At the r²SCAN level, MgVPt2 (space group P4/mmm) shows an absolute value of eQV_zz/h at the vanadium nucleus of 4.43 MHz and a highest ν_NQR(V) of 0.947 MHz.

According to r²SCAN, Hf2MoCr3 (space group R-3m) has a Drude plasma energy ħΩ_p of 2.35 eV, a root-mean-square Fermi velocity of 2.41 ×10⁵ m/s, an interconnect figure of merit ρλ of 23.8 ×10⁻¹⁶ Ω m², a minimum plasma frequency of 2.15 eV, a max. plasma freq. of 2.69 eV and an electrical resistivity times electron mean free path (ρ·λ) for transport along the best axis of 20.3 ×10⁻¹⁶ Ω m².